At the PW91 level, TiNbNi3Al3 (space group #160) shows an average DOS within approximately ±0.2 eV of the Fermi level of 0.346 states/eV per atom. According to r2SCAN, TiTaC2 (space group Pmmn) (+3% shear strain between [001] and [100]) has an average DOS within approximately ±0.2 eV of the Fermi level of 0.286 states/eV per atom, an E_strain of 7.578 meV/atom and a τ of 7.500 GPa.